First-principles data

isolated neutral Na–In atom pair, CM-frame energies, classical scattering off the repulsive wall of the lowest electronic state found | scalar-relativistic CCSD(T) (remark: not checked against measurements) | momentum transfer cross-section σ_mt at a collision energy of 100 eV 3.59 Å² | momentum transfer cross-section σ_mt at a collision energy of 300 eV 2.15 Å² | momentum transfer cross-section σ_mt at a collision energy of 1000 eV 1.05 Å² | momentum transfer cross-section σ_mt at a collision energy of 3000 eV 0.496 Å²
gaseous CuCl(N2), name: chloro(dinitrogen)copper | B2GP-PLYP-D3(BJ)//ωB97X-D3(BJ) (remark: not checked against measurements) | IP_vert 9.98 eV | adiabatic ionization potential 9.96 eV | VEA -0.05 eV | AEA 0.39 eV | VDE of the anion 0.97 eV
Ga-doped wurtzite Al₀.₈₃Sc₀.₁₇N with Ga on 8.33% of cation sites, stress-free, single Al₃₆Sc₈Ga₄N₄₈ special quasirandom structure, collective polarization reversal through the hexagonal-BN-like intermediate | LDA (remark: not checked against measurements) | energy barrier to polarisation reversal, ΔE_b 135.8 meV per formula unit | total energy change on polarization reversal with the dopant configuration frozen 1.3 meV per formula unit
gas-phase reaction Hf(MeCp)2(CH3)2 + HOSiH2OSiH2OH → Hf(OSiH2OSiH2OH)(MeCp)(CH3)2 + MeCpH, second reactant: a molecular model of a pair of neighbouring silanols; surface modeled: silica; MeCpH: 1-methylcyclopentadiene | transition-state theory with Eckart tunneling on r²SCAN-D4//ωB97X-D3(BJ) (remark: not checked against measurements; a proton relay through the neighboring OH wasn't searched, and can be far lower; another of the model's groups binds in the highest saddle, which may lie too low; part of the path wasn't followed, so the barrier may be higher) | log₁₀[k_∞(100 °C)/(cm³ molec⁻¹ s⁻¹)] -21.2 | log₁₀[k_∞(200 °C)/(cm³ molec⁻¹ s⁻¹)] -20.5 | log₁₀[k_∞(300 °C)/(cm³ molec⁻¹ s⁻¹)] -19.9 | log₁₀[k_∞(400 °C)/(cm³ molec⁻¹ s⁻¹)] -19.5
gaseous Ir(MeCp)(CO), name: carbonyl(methylcyclopentadienyl)iridium | ωB97M-V//ωB97X-D3(BJ) (remark: a ground state's spin is unsure) | GS spin multiplicity 3
bare Ru(0001), C atom (bonded to H, 2 C and Ru; one of 3 alike) of intact adsorbed (2,4-dimethylpentadienyl)(ethylcyclopentadienyl)ruthenium, coverage 0.99 per nm² | RPBE ΔSCF on r²SCAN+rVV10 geometries (remark: its lab check passed, but had no case like this; partly dissociated, with a bond stretched by over 18%) | binding energy E_b of the carbon 1s level with respect to the Fermi energy after calibration to one experimental line 284.59 eV
Al on Ta's site in amorphous Ta36Si14N50, mean over sites | RPBE on r²SCAN geometries (remark: not checked against measurements; a learned potential made the glass; some hops don't start from their lowest state; only 1 site gave a value; sites were chosen for an easy hop of the host's atom) | binding energy to a neighboring Ta vacancy (positive = attractive) -0.34 eV | energy barrier for hopping into an adjacent Ta vacancy 0.20 eV | excess activation energy of vacancy-mediated hopping over Ta's own (hop barrier difference less vacancy binding) -0.47 eV
a single W adatom on W(110) with Al in a quarter of its top layer | r²SCAN+rVV10 (remark: this method missed its lab check on metal adatoms; the added element's arrangement is assumed) | atomic adsorption energy with respect to the isolated atom (negative means binding) -6.543 eV
bixbyite In2O3 (Ia-3), vacancy on In's site, C2-symmetric In site, charge -3, no free-carrier scattering, 1e20 defects/cm³ | PBEsol (partly with r²SCAN force constants) + T-matrix and Boltzmann transport (remark: the same calculation in r2SCAN missed its lab check on dopants that give free carriers; the defect's scattering is probably a little low; the change in the bonds probably reaches beyond the atoms calculated; a lower structure may have been missed; this charge state may not be the stable one) | mean phonon relaxation rate due to defect scattering at 0.5 THz 0.17 ns⁻¹ | mean phonon relaxation rate due to defect scattering at 1 THz 2.7 ns⁻¹ | mean phonon relaxation rate due to defect scattering at 1.5 THz 14 ns⁻¹ | mean phonon relaxation rate due to defect scattering at 2 THz 43 ns⁻¹ | mean phonon relaxation rate due to defect scattering at 3 THz 98 ns⁻¹ | mean phonon relaxation rate due to defect scattering at 4 THz 110 ns⁻¹
α-cristobalite SiO₂ (101) with silanol number α_OH = 4.9 nm⁻² (single silanols), Zr atom (in C7H12NZr; bonded to H, N and 5 C, and to O of the surface) of the adsorbed product of the step O-Zr(C5H5)(NMe2)2* → O-ZrH(C5H5)(NMe2)* + MeN=CH2 (earlier: ZrCp(NMe2)3 binds at O-H and loses NMe2 as HNMe2), adsorbed at an areal density of 0.61/nm² | HSE06 ΔSCF on r²SCAN+rVV10 geometries (remark: not checked against measurements; the product may have lower forms; less sure for a transition metal in a compound) | core-level Zr 3d5/2 binding-energy shift (relative to Zr bonded to 3 N and 5 C in gaseous ZrCp(NMe2)3) 1.11 eV
one Li atom on free-standing graphene with a single C vacancy whose 3 rim atoms are replaced by N, where it lands | r²SCAN+rVV10 | Bader partial charge of lithium 0.88 e | local magnetic moment on the Li atom from Hirshfeld partitioning 0.00 Bohr magnetons | N↑ − N↓ 0 Bohr magnetons | d_min(Li–N) 1.82 Å
ZnGaInO4 (P2/m), gallium-site technetium, Ga and Zn ordered in rows, charge +2, spin 1, about Cs symmetry, nucleus: Zn with 4 O at 1.93 to 2.05 Å, 3.29 Å from the atom with the most spin, mean of 2 alike | r²SCAN on HSE06 geometries (remark: the isotropic part lacks core polarization) | a_iso(⁶⁷Zn) 4.90 MHz | ⁶⁷Zn anisotropic hyperfine constant b (A∥ = a + 2b) 0.25 MHz